Formula, Symmetry, System, Functional, Remark, Result
(001) BeTlBr3 surface, No. 12, film 16.3 angstroms in thickness, DFT-r2SCAN, -, VBM depth below vacuum 6.9 eV
scotlandite (PbSO3), -, "(010) face, film 8.0 angstroms in thickness", DFT-PBEsol, -, computed minimum direct band gap 2.588 eV
(100) Ir8Cu surface, No. 139, film 12.1 angstroms in thickness, DFT-HSE06, -, density of electronic states g(E) within roughly 0.2 eV on either side of the Fermi level 0.875 states/eV per atom
Be8Se7O, No. 156, -, DD-RSH-CAM, -, computed electronic band gap 3.3 eV
SrZnGa, No. 194, -, r2SCAN+SOC, doubtful: it includes the strain energy of another functional's geometry, ΔHf -0.4 eV/atom
(110) Ba5AgZn4 surface, No. 123, film 11.3 angstroms in thickness, DFT-HSE06, -, work function φ 2.4 eV
Hf2SnS5Te, No. 156, "point defect V_S^0 (site 3 of 5), 36-atom supercell", HSE06+D3(BJ), -, density of electronic states g(E) within roughly 0.4 eV on either side of the Fermi level 0.157 states/eV per atom
(001) Ru4Ni surface, No. 71, film 6.5 angstroms in thickness, DFT (LDA), -, work function φ 4.6 eV
Y2ZrAs3, No. 139, -, r2SCAN-L, -, density of electronic states g(E) within roughly 0.2 eV on either side of the Fermi level 0.298 states/eV per atom
Ba2SrMnSO5, No. 107, -, DFT-PBEsol, -, average volume per atom 17 A^3/atom
ordered Hf0.75Zr0.25C, No. 123, "point defect Ta_Hf (site 1 of 2), 1 of 12 replaced", DFT-HSE06, -, ΔE_sub 0.1 eV
Ir2CoNi, -, "(100) film, about 7 Å thick", DFT-r2SCAN, -, computed electronic band gap 0.0 eV